Computed values

compound, space group, case, method, remark, result
gaseous SiH2Cl2, -, 10 Pa in N2 carrier gas at 100 Pa, unimolecular rate theory on ωB97M-V//PBE0-D3(BJ), this method missed its lab check on main-group rates, "log10 of the total first-order rate constant for one-step unimolecular decomposition, in s⁻¹, at 100 °C -27.6; log10 of the total first-order rate constant for one-step unimolecular decomposition, in s⁻¹, at 200 °C -18.9; log10 of the total first-order rate constant for one-step unimolecular decomposition, in s⁻¹, at 300 °C -13.3; log10 of the total first-order rate constant for one-step unimolecular decomposition, in s⁻¹, at 400 °C -9.4; decomposition temperature at a total one-step unimolecular rate of 0.01 s⁻¹ 760 °C"
α-cristobalite SiO2(101) slab bearing 4.9 single silanols (≡Si-OH) per square nanometer of surface, -, "band of the Si-O stretch of OH bonded to Si (mixed with the motion of the slab's own bonds; bend of OH bonded to Si; 2 modes per cell) at the reacting site after the step O-H* + SiH2I2 → O-SiH2I* + HI, 1.6 nm² surface cell", rev-vdW-DF2, not checked against measurements; the product may have lower forms, IR band intensity per simulation cell (electric field along the surface normal) 50 km/mol
"F adatom on mixed OH/H2O-terminated AlN(0001), 3:1 OH:H2O on the top Al atoms", -, coverage of 1.00 nm⁻², r2SCAN+rVV10, "not checked against measurements; the slab has an unscreened polarization field; the surface is metastable, as it has a lower form; a bond of the surface opens", binding energy to the surface (negative if bound) -2.17 eV; adsorption energy with respect to 1/2 F2(g) -1.31 eV
non-crystalline Si3N4 with 4.3 surface NH2 and 4.3 surface NH per square nanometer, -, "TiBr4 adsorbed, surface cell area 1.16 nm²", transition-state theory on rev-vdW-DF2//r2SCAN+rVV10, not checked against measurements; includes a surface proton's move; one patch of a glass that a learned potential made; the slab has a lower form, "Arrhenius Ea for molecular desorption at 250 °C 1.43 eV; log10[k_des,mol (s⁻¹)] at 150 °C 0.7; log10[k_des,mol (s⁻¹)] at 250 °C 4.0; log10[k_des,mol (s⁻¹)] at 350 °C 6.2; log10[k_des,mol (s⁻¹)] at 450 °C 7.8"
bare (100) face of TiN, -, "reaction [C2H3O2]* + Zr(NMe2)4 → NMe2* + [C2H3O2]Zr(NMe2)3* (Zr(NMe2)4 = tetrakis(dimethylamido)zirconium) at a full inhibitor layer of acetic acid (bound by AcOH → C2H3O2* + ½ H2; 5.6 per nm²), less one molecule per cell,, cell footprint 1.78 nm², gas pressure set to 10 Pa", transition-state theory on r2SCAN+rVV10, "not checked against measurements; from a constrained structure, not a true saddle; its electronic state is in doubt; the top may be a constrained point on the way into the layer; with estimated vibrations", "Ea(from adsorbed state, 250 °C) in the Arrhenius rate law 0.51 eV; log10 of the forward prefactor in s⁻¹ at 250 °C, with the adsorbed state as the initial state 7.4; log10[k(250 °C)/s⁻¹] for the adsorbed precursor state reacting 2.5; log10 of the one-way (forward) rate per site in s⁻¹ at 250 °C, with no reverse reaction -1.6"
"W (110), bare", -, "reaction Mo(NtBu)2(NMe2)2 → Mo(NtBu)(NMe2)2* + NtBu* (Mo(NtBu)2(NMe2)2 = bis(tert-butylimido)bis(dimethylamido)molybdenum) at a full inhibitor layer of butylphosphonic acid (bound by BuPO3H2 → PC4H10O3* + ½ H2; 5.4 per nm²), less one molecule per cell,, cell footprint 1.48 nm², gas pressure set to 10 Pa", transition-state theory on rev-vdW-DF2//r2SCAN+rVV10, "not checked against measurements; a surface atom is drawn up, over an unknown barrier; from a constrained structure, not a true saddle; the reference layer relaxed to a lower form; the top may be a constrained point on the way into the layer; with estimated vibrations", log10[k(250 °C)/s⁻¹] for the adsorbed precursor state reacting -79.7
reaction HI* + O* → OH* + I* on Al-terminated θ-CuAl2(001), -, -, r2SCAN+rVV10//rev-vdW-DF2, the same calculation in rev-vdW-DF2 missed its lab check, activation energy relative to the separately adsorbed reactants 0.09 eV
Ru at an Ti site in a-Ru50Ti50, -, mean value over the sites sampled, PBEsol on r2SCAN geometries, not checked against measurements; a learned potential made the glass; only 1 site gave a value; sites were chosen for an easy hop of the host's atom, "Eb(solute–V_Ti), neighbouring pair, positive for attraction 0.03 eV; ΔE‡ for the hop into a neighboring Ti vacancy 1.35 eV"
rutile TiO2 with 1 Ca for Ti and 2 F for O in 16 formula units, -, "lowest arrangement found, stress-free, space group P1, the ideal rutile cell's axes a ≤ b", PBEsol on r2SCAN+rVV10 geometries, this method missed its lab check; the rutile cell can't hold a distortion that may lower it, optical dielectric constant along the a axis 6.57; high-frequency dielectric constant along b 6.53; optical dielectric constant along the c axis 7.66
amorphous InGaZnO4 generated with a cooling rate of 3 K/ps, -, "In atom (neighbours O at 2.00, 2.01, 2.11, 2.35 and 2.58 Å; nearest metal In at 3.36 Å; 4.61 Å from the defect) at an O vacancy (charge +1; the missing O was bonded to 3 Ga; nearest metals Ga at 1.9 Å, Ga at 1.9 Å, Ga at 2.2 Å, Ga at 2.9 Å and Zn at 3.4 Å)", HSE06 on r2SCAN geometries, a learned potential made the glass; this form is never the stable one in HSE06, integrated s spin density within the atom's PAW sphere -0.001 electrons; p contribution to the atom's net spin in its projector augmented-wave (PAW) sphere -0.001 electrons; on-site d spin population (PAW sphere) 0.000 electrons
"m-WO3(001), clean surface", -, "ligand transfer O* + SF4 → O-SF3* + F*, which hands F to a top W atom (originally bonded to 5 O), 1.08 nm² supercell", r2SCAN+rVV10, -, zero-point vibrational energy correction to the barrier from the adsorbed state -0.03 eV; ZPE(TS) − ZPE(separated reactants) 0.01 eV; ZPE correction to E_ads before reaction 0.04 eV; difference in zero-point vibrational energy between the product and the separated reactants 0.03 eV
"Si(100)-2×1:H, with a single H on every dimer atom", -, "reaction Mo(PhEt)2 → Mo(PhEt)* + PhEt (with further changes of bonds; Mo(PhEt)2 = bis(ethylbenzene)molybdenum), surface cell area 1.18 nm²", optB88-vdW//r2SCAN+rVV10, not checked against measurements; a structure isn't fully relaxed; other bonds change too, "overall reaction energy, separated reactants to separated products -0.53 eV"
α-AlF3 (11-20) surface, -, "reaction Al* + F* + HNMe2(g) → Al(NMe2)* + HF(g) at a top Al atom (originally bonded to 5 F), 1.39 nm² supercell", ωB97M-V//r2SCAN+rVV10, not checked against measurements, reaction energy of ligand uptake 0.60 eV
NiSi2, Fm-3m, "free-standing 1.34 nm diameter [110] nanowire, 41 atoms per repeat, as Ni14Si27", r²SCAN, -, fraction of bulk bonds broken in the ideal cut (bond cutoff 2.8 Å) 17 %; fraction of atoms with CN < CN_bulk in the ideal bulk-truncated structure 59 %
pristine (-111) facet of m-ZrO2, -, "surface Zr atom (bonded to 6 O, and to O of the adsorbate; 1.3 Å below the adsorbate-free surface's top heavy atom) beside intact adsorbed MeOH, surface coverage 0.75 nm⁻²", r2SCAN on r2SCAN+rVV10 geometries, -, ground-state Bader charge of Zr 2.66 e; q_Bader(Zr) with the core hole (hole charge included) 2.70 e
reaction MoH(EtCp)* → MoH* + (EtCp)* on Mo(110), -, -, optB88-vdW//rev-vdW-DF2, this method puts whole depositions too far uphill, reaction energy for separately adsorbed reactants and products 0.16 eV
bulk InP (F-43m) in which Mg substitutes for 6.25% of the In (N_Mg = 1.2×10²¹ cm⁻³), -, "without spin-orbit coupling, r2SCAN+rVV10 cell size and shape kept as before doping, periodically spaced neutral dopants", HSE06 on r2SCAN geometries, this method missed its lab check, blue shift of the absorption edge 0.607 eV; optical effective mass of holes m*_opt 0.548 m₀; bare plasma energy 1.76 eV
Pd, "Fm-3m, no. 225", "diffusion of interstitial sulfur, P_H2S = P_H2 = 1 bar, hypothetical dilute solution with compound formation suppressed", RPBE + harmonic transition-state theory on rescaled r2SCAN geometries and vibrations, "not checked against measurements; run without spin, though r2SCAN would give the crystal moments", common logarithm of the permeability coefficient in atoms per metre per second at 100 °C -1.7; common logarithm of the permeability coefficient in atoms per metre per second at 400 °C 7.9; common logarithm of the permeability coefficient in atoms per metre per second at 800 °C 12.4
rhodium (211) substrate carrying an adsorbed layer of atomic boron, -, supercell area of 1.07 nm², rev-vdW-DF2, the surface itself rearranges, mean energy of formation per adsorbate from BH3(g) and H2(g) at 3.7 per nm² -2.02 eV; mean energy of formation per adsorbate from BH3(g) and H2(g) at 9.4 per nm² -1.93 eV; mean energy of formation per adsorbate from BH3(g) and H2(g) at 10.3 per nm² -1.92 eV; mean energy of formation per adsorbate from BH3(g) and H2(g) at 16.9 per nm² -1.64 eV; mean energy of formation per adsorbate from BH3(g) and H2(g) at 20.6 per nm² -1.55 eV; mean energy of formation per adsorbate from BH3(g) and H2(g) at 22.5 per nm² -1.53 eV
polar Pca2₁ phase of Hf0.5Zr0.5O2 with 3.12 cat.% Mg and compensating vacancies on 1.56% of O sites, -, "fully relaxed, single Zr16Hf15MgO63 SQS", LDA, not checked against measurements, "Hill bulk modulus, BH 225 GPa; modulus of rigidity (Hill average) 107 GPa"
"aqueous conversion of [Cu(C3H3O4)(H2O)2] (trigonal planar, singlet, ligand bound by 1 carboxyl O, protonated at carboxyl O) to [Cu(C3H3O4)(H2O)3] (tetrahedral, singlet, ligand bound by 1 carboxyl O, protonated at carboxyl O)", -, "balanced by liquid water; ligand, in any protonation state: malonate", ωB97M-V/SMD//B3LYP-D4 with 12 explicit outer waters and a learned potential's vibrations, not checked against measurements; unsure by about 10 kJ/mol, ΔG° at 25 °C 1.0 kJ mol⁻¹
supported Mn_4 cluster on bare m-HfO2(-111), -, "adsorption only, no surface reaction", HSE06+D3(BJ)//r2SCAN+rVV10, the same calculation in r2SCAN+rVV10 missed its lab check; the program warned about an electronic state; its magnetic state differs between methods, energy of the heaped or upright form less the flat-lying form 0.24 eV
amorphous In-Ga-Zn oxide (In:Ga:Zn = 4:1:1), -, "O atom (neighbours In at 2.19 Å (which has 6 O), In at 2.25 Å (6 O), In at 2.32 Å (5 O), In at 2.35 Å (5 O); 2.6 Å from the defect) at an O vacancy (charge +1; the missing O was bonded to 3 In; nearest metals In at 1.8 Å, In at 2.3 Å, In at 2.7 Å, In at 3.8 Å and In at 3.9 Å)", r²SCAN, a learned potential made the glass; it may ionize in a larger cell; this form is never the stable one in HSE06, integrated s spin density within the atom's PAW sphere 0.010 electrons; p contribution to the atom's net spin in its projector augmented-wave (PAW) sphere 0.057 electrons
gaseous NbF5(CO), -, name: carbonylpentafluoroniobium, ωB97M-V//ωB97X-D3(BJ), -, contribution of niobium 4d atomic orbitals to the molecular orbital holding the excess electron in the relaxed anion 53 %; contribution of fluorine 2p atomic orbitals to the molecular orbital holding the excess electron in the relaxed anion 19 %; contribution of carbon 2p atomic orbitals to the molecular orbital holding the excess electron in the relaxed anion 12 %; contribution of oxygen 2p atomic orbitals to the molecular orbital holding the excess electron in the relaxed anion 8 %; excess-electron MO fraction outside the free atoms' occupied AO shells (optimized anion) 8 %; rms radius of the anion orbital holding the extra electron after geometry relaxation 1.7 Å